Simulation summary

Y6GeP2Se3 (P-1), neutral P-on-Se antisite (site 2 of 2), 36 atoms per supercell, pure elements as reference by SOGGA (remark: doubtful: it includes the strain energy of another functional's geometry) => formation energy 0.66 eV
In3Ru2Sc3 (P31m), neutral In self-interstitial, 24 atoms per supercell, pure elements as reference by PET-OMat-S (machine-learned potential) => formation energy 1.73 eV
CuIrMo6 (Pm-3), neutral Mo-on-Ir antisite, 32 atoms per supercell, pure elements as reference by r2SCAN => formation energy 0.93 eV
W2Ti2N3 (I4/mmm), neutral missing W atom, 35 atoms per supercell, pure elements as reference by r2SCAN => formation energy 0.61 eV
AlTiZrSc (P4/nmm), neutral missing Zr atom, 32 atoms per supercell, pure elements as reference by r2SCAN+SOC => formation energy 2.72 eV
PtBaP2 (P2/m), neutral missing P atom, 32 atoms per supercell, pure elements as reference by optPBE-vdW (remark: doubtful: it includes the strain energy of another functional's geometry) => formation energy 1.87 eV
HgBaNaSb (F-43m), neutral missing Hg atom, 32 atoms per supercell, pure elements as reference by MACE-MPA-0+D3(BJ) (machine-learned potential) => formation energy 0.52 eV
InNbTi2 (P4/mmm), neutral In-on-Nb antisite, 32 atoms per supercell, pure elements as reference by rev-vdW-DF2 (remark: doubtful: it includes the strain energy of another functional's geometry) => formation energy -0.04 eV
Ti3NbHfC5 (I4mm), neutral missing Ti atom (site 2 of 3), 50 atoms per supercell, pure elements as reference by r2SCAN (remark: doubtful: the cell's symmetry or starting geometry may have kept it from a lower structure) => formation energy 8.74 eV
AgLaBaS3 (C2/m), neutral La-on-Ag antisite, 36 atoms per supercell, pure elements as reference by r2SCAN => formation energy -2.12 eV
IrNbTa2 (P42/mmc), neutral missing Ir atom, 32 atoms per supercell, pure elements as reference by r2SCAN => formation energy 6.00 eV
HgCu2I4 (P-42m), neutral Hg-on-I antisite, 28 atoms per supercell, pure elements as reference by GAM (remark: doubtful: it includes the strain energy of another functional's geometry) => formation energy 1.51 eV
SnTa2HfSe8 (P2/m), neutral missing Ta atom, 36 atoms per supercell, pure elements as reference by optB88-vdW (remark: doubtful: it includes the strain energy of another functional's geometry) => formation energy 4.10 eV
ordered Mg0.5Hg0.5Te (P-4m2), neutral Li interstitial defect, 32 atoms per supercell, pure elements as reference by r2SCAN+D3(BJ)-ATM (remark: doubtful) => formation energy -0.63 eV
Sc6As5Te (C2/m), neutral Te-on-As antisite (site 1 of 3), 36 atoms per supercell, pure elements as reference by MS1 (remark: doubtful: it includes the strain energy of another functional's geometry) => formation energy 0.68 eV
ZnHgCd2S4 (P1), neutral missing Cd atom (site 2 of 2), 32 atoms per supercell, pure elements as reference by AM05 (remark: doubtful: it includes the strain energy of another functional's geometry) => formation energy 3.78 eV